Calculated properties

HfZrO4 [Pc], Ta on Hf's site, polar orthorhombic phase, Hf and Zr in alternate (001) planes, charge -2, spin 1/2, about C1 symmetry, nucleus: Zr with 7 O at 2.04 to 2.25 Å, 3.4 Å from the atom with the most spin by HSE06 (remark: this charge is never the stable one) => ∫(ρ↑ − ρ↓) dV over the atom's Voronoi cell 0.013 electrons, s-projected spin magnetization within the atom's PAW sphere 0.003 electrons, atomic d spin population ρd (PAW sphere) 0.010 electrons
monoclinic zirconia, La–vacancy defect pair (La_Zr–V_O), charge -2, spin 1/2, on the O site with 3 Zr at a mean 2.09 Å, about C1 symmetry, nucleus: Zr with 7 O at 2.11 to 2.26 Å, 3.27 Å from the atom with the most spin by r2SCAN on HSE06 geometries => ∫(ρ↑ − ρ↓) dV over the atom's Voronoi cell 0.142 electrons
Si (silicon), Bi–Zn defect pair (Bi_Si–Zn_Si), charge 0, spin 1/2, about Cs symmetry, nucleus: Si with 1 Zn at 2.33 Å and 3 Si at 2.33 to 2.35 Å, 4.03 Å from the atom with the most spin, mean of 2 alike by PBEsol on HSE06 geometries (remark: probably depends on the cell's size) => ∫(ρ↑ − ρ↓) dV over the atom's Voronoi cell 0.032 electrons
GaAs (gallium arsenide), Ga–S defect pair (Ga_As–S_As), charge 0, spin 1/2, about C1 symmetry, nucleus: As with 4 Ga at 2.45 to 2.49 Å, 3.94 Å from the atom with the most spin by PBEsol on HSE06 geometries (remark: sensitive to the k-mesh) => ∫(ρ↑ − ρ↓) dV over the atom's Voronoi cell 0.059 electrons
monoclinic hafnium oxide, W–vacancy defect pair (W_Hf–V_O), charge -2, spin 1, on the O site with 3 Hf at a mean 2.08 Å, about C1 symmetry, nucleus: Hf with 7 O at 2.04 to 2.25 Å, 3.83 Å from the atom with the most spin by r2SCAN on HSE06 geometries (remark: the ground state is unsure) => ∫(ρ↑ − ρ↓) dV over the atom's Voronoi cell 0.006 electrons
zinc-blende SiGe, Si-site Pd, an ordered alloy, charge +1, spin 1/2, about C3v symmetry, nucleus: Ge with 3 Si at 2.39 to 2.42 Å and 1 Pd at 2.45 Å, 4.06 Å from the atom with the most spin, mean of 3 alike by r2SCAN on HSE06 geometries (remark: sensitive to the k-mesh) => ∫(ρ↑ − ρ↓) dV over the atom's Voronoi cell 0.034 electrons
GaP (gallium phosphide), Mg–vacancy defect pair (Mg_Ga–V_P), charge -1, spin 1/2, about Cs symmetry, nucleus: P with 4 Ga at 2.36 to 2.41 Å, 2.41 Å from the atom with the most spin by DD-PBE0 on HSE06 geometries => ∫(ρ↑ − ρ↓) dV over the atom's Voronoi cell 0.031 electrons
Ge (germanium), Bi–S defect pair (Bi_Ge–S_Ge), at the measured lattice, charge 0, spin 1/2, about Cs symmetry, nucleus: Ge with 4 Ge at 2.44 to 2.45 Å, 2.44 Å from the atom with the most spin, mean of 2 alike by HSE06 (remark: this charge is never the stable one; sensitive to the k-mesh) => ∫(ρ↑ − ρ↓) dV over the atom's Voronoi cell 0.064 electrons, s-projected spin magnetization within the atom's PAW sphere 0.006 electrons, local p-channel spin population (PAW-sphere projection) 0.020 electrons, atomic d spin population ρd (PAW sphere) 0.004 electrons
cassiterite (tin dioxide), Ta–Zn defect pair (Ta_Sn–Zn_Sn), charge +1, spin 1, about C1 symmetry, nucleus: Sn with 6 O at 2.02 to 2.19 Å, 4.93 Å from the atom with the most spin by DD-PBE0 on HSE06 geometries => ∫(ρ↑ − ρ↓) dV over the atom's Voronoi cell -0.007 electrons
beta-Si3N4 [P63/m], Nb on Si's site, charge 0, spin 1/2, about Cs symmetry, nucleus: Si with 4 N at 1.69 to 1.74 Å, 3.03 Å from the atom with the most spin, mean of 2 alike by HSE06 => ∫(ρ↑ − ρ↓) dV over the atom's Voronoi cell 0.009 electrons, s-projected spin magnetization within the atom's PAW sphere 0.004 electrons, local p-channel spin population (PAW-sphere projection) 0.006 electrons, atomic d spin population ρd (PAW sphere) 0.001 electrons
corundum (alumina), La–Cu defect pair (La_Al–Cu_i), charge 0, spin 1/2, about C1 symmetry, nucleus: Cu with 3 O at 1.95 to 2.00 Å and 1 Al at 2.17 Å, part of the defect and with the most spin by HSE06 (remark: this charge is never the stable one) => ∫(ρ↑ − ρ↓) dV over the atom's Voronoi cell 0.276 electrons, s-projected spin magnetization within the atom's PAW sphere 0.109 electrons, local p-channel spin population (PAW-sphere projection) 0.036 electrons, atomic d spin population ρd (PAW sphere) 0.004 electrons
bixbyite indium oxide, In-site Tc, charge +2, spin 1, on the In site with 6 O at a mean 2.19 Å, about C2 symmetry, nucleus: Tc with 6 O at 1.90 to 2.13 Å, part of the defect and with the most spin by r2SCAN on HSE06 geometries => ∫(ρ↑ − ρ↓) dV over the atom's Voronoi cell 1.520 electrons
alpha-quartz silica [No. 154], C–Zr defect pair (C_Si–Zr_Si), charge +1, spin 1/2, about C1 symmetry, nucleus: Si with 4 O at 1.60 to 1.63 Å, 3.4 Å from the atom with the most spin by DD-PBE0 on HSE06 geometries => ∫(ρ↑ − ρ↓) dV over the atom's Voronoi cell -0.001 electrons
4H-silicon carbide, S–F defect pair (S_C–F_i), 4H polytype, charge 0, spin 1/2, on the hexagonal site of C, about Cs symmetry, nucleus: Si with 4 C at 1.88 to 1.92 Å, 5.79 Å from the atom with the most spin by DD-PBE0 on HSE06 geometries (remark: probably depends on the cell's size; a mean over unlike nuclei or directions) => ∫(ρ↑ − ρ↓) dV over the atom's Voronoi cell 0.010 electrons
rutile titanium dioxide, Al–F defect pair (Al_Ti–F_O), charge -1, spin 1/2, about C1 symmetry, nucleus: F with 1 Al at 1.91 Å and 2 Ti at 2.18 to 2.20 Å, part of the defect, 4.44 Å from the atom with the most spin by HSE06 => ∫(ρ↑ − ρ↓) dV over the atom's Voronoi cell 0.000 electrons
hexagonal La2O3 [P-3m1], Al on La's site next to Y on La's site, charge -1, spin 1/2, about Cs symmetry, nucleus: La with 7 O at 2.37 to 2.82 Å, 5.21 Å from the atom with the most spin by HSE06 => ∫(ρ↑ − ρ↓) dV over the atom's Voronoi cell 0.061 electrons, local p-channel spin population (PAW-sphere projection) 0.002 electrons, atomic d spin population ρd (PAW sphere) 0.025 electrons, f-projected spin magnetization within the atom's PAW sphere 0.007 electrons
AlN (aluminum nitride), Al-site Ta, charge +1, spin 1/2, about Cs symmetry, nucleus: Al with 4 N at 1.87 to 1.91 Å, 3.03 Å from the atom with the most spin by PBEsol on HSE06 geometries => ∫(ρ↑ − ρ↓) dV over the atom's Voronoi cell 0.013 electrons
cubic Y2O3 [Ia-3], F on O's site next to N on O's site, charge -1, spin 1/2, about C1 symmetry, nucleus: Y with 5 O at 2.22 to 2.35 Å and 1 F at 2.43 Å, 4.02 Å from the atom with the most spin by DD-PBE0 on HSE06 geometries (remark: this charge is never the stable one) => ∫(ρ↑ − ρ↓) dV over the atom's Voronoi cell 0.133 electrons
InP (indium phosphide), In antisite on the P site, charge -1, spin 1/2, about Cs symmetry, nucleus: P with 4 In at 2.54 to 2.57 Å, 4.32 Å from the atom with the most spin by DD-PBE0 on HSE06 geometries => ∫(ρ↑ − ρ↓) dV over the atom's Voronoi cell 0.039 electrons
GaN (gallium nitride), Fe–In defect pair (Fe_Ga–In_Ga), charge +1, spin 2, about Cs symmetry, nucleus: Fe with 4 N at 1.89 to 1.94 Å, part of the defect and with the most spin by DD-PBE0 on HSE06 geometries => ∫(ρ↑ − ρ↓) dV over the atom's Voronoi cell 3.651 electrons